Computed values

InP, under +6.75% shear between [001] and [110]; r2SCANh; computed energy gap: 1.28 eV [experiment: unstrained InP (sphalerite, F-43m): band gap 1.3 eV]
HfCo6Sn (P4/mmm, no. 123); PBEsol+SOC; computed energy gap: 0.00 eV
AgC6F5 (Cmcm, no. 63); evGW@r2SCAN; computed energy gap: 5.86 eV
MgY2Ag (P4mm, no. 99); DFT-HSE06; computed energy gap: 0.00 eV